Simulation summary

With SCAN, we obtain for ordered CoGe0.5Si0.5 (P21/m) a net magnetization of 0.25 μB/atom. With DFT-LDA, we obtain for Ni2MnIn (Fm-3m) a net magnetization of 1.01 μB/atom. As measured, it has a saturation moment per atom of 1.1 μB.